Simulation summary

Within r2SCAN+rVV10, ZnFeAl2Te6 (space group P-1) is found to have a formation energy of -0.35 eV/atom.

Within r2SCAN+U, inverse spinel NiCo2O4 (space group Imma) is found to have a formation energy of -1.20 eV/atom.

CsTlO2 (space group I-42d) was studied in DFT-r2SCAN, where its formation energy equals -1.07 eV/atom.

Within r2SCAN+rVV10, Sr2MoO5 (space group P21/c) is found to have a formation energy of -2.89 eV/atom.